First-principles data

crystal & space group & method & crystallographic density D$_x$ [g cm⁻³] & mean nearest-neighbour distance [Å] & a-axis length [Å] & cell length b [Å] & cell length c [Å] & β (conventional cell) [deg] \\
\hline
K3NaS4O10 & Pm & GGA-PBEsol & 2.387 & 1.752 & 6.838 & 5.966 & 7.458 & 101.6 \\